First-principles data

gas-phase dissociative electron attachment e⁻ + SiCl3(hfac) → SiCl3⁻ + hfac, hfac: hexafluoroacetylacetonato by PBE0-D3(BJ)//ωB97X-D3(BJ) (remark: not checked against measurements) => 0 K thermochemical threshold energy 1.20 eV